DFT results

| formula | symmetry | theory | N(E_F) [per eV per atom] |
|---|---|---|---|
| Y5Sc4Rh4 | I4/m | DFT-r2SCAN | 0.97 |
| orthorhombic La-Au-In compound La11Au4In9 | Cmmm, #65 | DFT-r2SCAN | 0.67 |
| Ce2InS5 | Pbam | DFT-r2SCAN | 0.84 |
| D022 NbPd3 | - | DFT-r2SCAN | 0.46 |
| orthorhombic V-Cu-Zn compound VCuZn | Cmme, #67 | DFT-r2SCAN | 0.59 |
| Ag4In3 | I4/mmm | DFT-r2SCAN | 0.29 |
| rhombohedral Au2SiBi | R-3m, #166 | DFT-r2SCAN | 0.39 |
| monoclinic Nb-W-Mo compound NbW2Mo8 | C2/m, #12 | DFT-r2SCAN | 0.46 |
| orthorhombic Ag7O8(NO3) | Fmm2, #42 | DFT-r2SCAN | 0.40 |
| hexagonal PdPtSi (palladium platinum silicide) | P-62m, #189 | DFT-r2SCAN | 0.18 |
| rhombohedral Ca-Pd-In compound Ca2PdIn | R3m, #160 | r²SCAN+rVV10 | 0.68 |
| cubic Ta-Ir compound Ta3Ir | Pm-3n, #223 | DFT-r2SCAN | 0.30 |
| orthorhombic Sc-Ir-In compound Sc5Ir2In4 | Pbam, #55 | DFT-r2SCAN | 0.44 |
| monoclinic La2PdGe (lanthanum palladium germanide) | P21/m, #11 | DFT-r2SCAN | 0.37 |
| LaRhPtAl5 | Imm2 | DFT-r2SCAN | 0.32 |
| tetragonal Ca4LaS5 (calcium lanthanum sulfide) | I4/mmm, #139 | DFT-r2SCAN | 0.16 |
| rhombohedral Ca-Ni-Pd compound Ca3NiPd8 | R-3m, #166 | DFT-r2SCAN | 0.44 |
| hexagonal Zr-Co-Ru compound Zr2Co3Ru | P63/mmc, #194 | DFT-r2SCAN | 0.81 |
| hexagonal Sr6IrSb2 (strontium iridium antimonide) | P-62m, #189 | r²SCAN+rVV10 | 0.38 |
| tetragonal LaRhCuGaSn | P4/nmm, #129 | DFT-r2SCAN | 0.50 |
| Lu3Cu3Ga8 | Immm | DFT-r2SCAN | 0.29 |
| La7Zr | Fm-3m | DFT-r2SCAN | 1.60 |
| tetragonal Tl4As (thallium arsenide) | P4/nbm, #125 | r²SCAN+rVV10 | 0.35 |
| TiCuAgZn | F-43m | DFT-r2SCAN | 0.44 |